Simulation summary

CdIn2SeS3 in P1
functional: DFT-HSE06
remark: doubtful: it includes the strain energy of another functional's geometry
energy of mixing from CdIn2Se4 and CdIn2S4 in the I-4 structure: 1.602 meV/atom

CdIn2Se2S2 in C2
functional: DFT-HSE06
remark: doubtful: it includes the strain energy of another functional's geometry
energy of mixing from CdIn2Se4 and CdIn2S4 in the I-4 structure: 2.611 meV/atom